DFT results

1. amorphous HfO2 surface bearing 6.7 OH groups per nm², reaction CoCp(CO)2 → Co(C5H5)(CO)* + CO (CoCp(CO)2 = dicarbonyl(cyclopentadienyl)cobalt), 1.19 nm² supercell, gas pressure 10 Pa: transition-state theory on optB88-vdW//r2SCAN+rVV10 (remark: r2SCAN+rVV10 missed its lab check on sticking probabilities; a higher saddle may lie on the way; one patch of a glass that a learned potential made; other bonds change too; the saddle may be that of another motion) log10 of the net rate per site in s⁻¹, ignoring competing reactions (150 °C) -8.0, log10 of the net rate per site in s⁻¹, ignoring competing reactions (250 °C) -6.7, log10 of the net rate per site in s⁻¹, ignoring competing reactions (350 °C) -5.7, log10 of the net rate per site in s⁻¹, ignoring competing reactions (450 °C) -5.0
2. bare W(110), reaction MoCp2H2 → MoH(C5H5)2* + H* (MoCp2H2 = bis(cyclopentadienyl)dihydridomolybdenum) at a full inhibitor layer of butanethiol (bound by BuSH → C4H9S* + ½ H2; 6.1 per nm²), 1.48 nm² cell, gas at 10 Pa: transition-state theory on optB88-vdW//r2SCAN+rVV10 (remark: not checked against measurements; from a constrained structure, not a true saddle; other bonds change too; the final products' energy is unknown; the inhibitors move aside, over an unknown barrier; with estimated vibrations) log10 of the net rate per site in s⁻¹, ignoring competing reactions (150 °C) -88.0, log10 of the net rate per site in s⁻¹, ignoring competing reactions (250 °C) -71.4, log10 of the net rate per site in s⁻¹, ignoring competing reactions (350 °C) -60.0
3. Ru(0001)-(2×2)-O (0.25 ML, hcp sites), reaction MoO2Cl2 → MoO2Cl* + Cl* at a full inhibitor layer of butanethiol (bound by BuSH → C4H9S* + ½ H2; 5.7 per nm²), 1.76 nm² supercell, gas pressure 10 Pa: transition-state theory on r2SCAN+rVV10 (remark: not checked against measurements; from a constrained structure, not a true saddle; the inhibitors move aside, over an unknown barrier; the product can fall back, so it assumes a further step that takes 1 s; the top may be a constrained point on the way into the layer; with estimated vibrations) log10 of the net rate per site in s⁻¹, ignoring competing reactions (250 °C) -18.0, log10 of the net rate per site in s⁻¹, ignoring competing reactions (400 °C) -17.0, log10 of the net rate per site in s⁻¹, ignoring competing reactions (550 °C) -16.3
4. amorphous SiO2 surface bearing 4.1 OH groups per nm², reaction O-H* + Cu(dmap)2 → O-Cu(dmap)* + Hdmap (Cu(dmap)2 = bis(1-dimethylamino-2-propoxo)copper) at a full inhibitor layer of (dimethylamino)trimethylsilane (bound by SiMe3(NMe2) + H* → SiC3H9* + C2H7N; 2.8 per nm²), 1.45 nm² supercell, gas pressure 10 Pa: transition-state theory on r2SCAN+rVV10 (remark: not checked against measurements; crowded by its periodic images; one patch of a glass that a learned potential made; the slab has a lower form; with estimated vibrations) log10 of the net rate per site in s⁻¹, ignoring competing reactions (150 °C) -21.5, log10 of the net rate per site in s⁻¹, ignoring competing reactions (250 °C) -18.4, log10 of the net rate per site in s⁻¹, ignoring competing reactions (350 °C) -16.3
5. clean TiN(100) surface, reaction C2H5S* → C2H4 + SH* at a full inhibitor layer of diethyl disulfide (bound by Et2S2 → 2 C2H5S*; 2.8 per nm²), cell footprint 1.78 nm²: transition-state theory on optB88-vdW//r2SCAN+rVV10 (remark: r2SCAN+rVV10 missed its lab check on layers' densities and losses; a lower path may exist; the loss may only thin the layer; with estimated vibrations) log10 of the net rate per site in s⁻¹, ignoring competing reactions (150 °C) -7.5, log10 of the net rate per site in s⁻¹, ignoring competing reactions (250 °C) -3.3, log10 of the net rate per site in s⁻¹, ignoring competing reactions (350 °C) -0.5, log10 of the net rate per site in s⁻¹, ignoring competing reactions (450 °C) 1.6